Compound & Symmetry & Method & Result \\
\hline
Cs$_{2}$Li$_{3}$GaO$_{4}$ & Ibam & r²SCAN & rms displacement at 298 K (Cs, a) 0.149 Å; rms displacement at 298 K (Cs, b) 0.150 Å; rms displacement at 298 K (Cs, c) 0.140 Å; rms displacement at 298 K (Li, a) 0.105 Å; rms displacement at 298 K (Li, b) 0.103 Å; rms displacement at 298 K (Li, c) 0.128 Å \\
CaGeIrO$_{6}$ & P$\bar{3}$1c & r²SCAN & rms displacement at 298 K (Ca, c) 0.073 Å; rms displacement at 298 K (Ca, perpendicular to c) 0.086 Å; rms displacement at 298 K (Ge, c) 0.078 Å; rms displacement at 298 K (Ge, perpendicular to c) 0.061 Å; rms displacement at 298 K (Ir, c) 0.072 Å; rms displacement at 298 K (Ir, perpendicular to c) 0.055 Å \\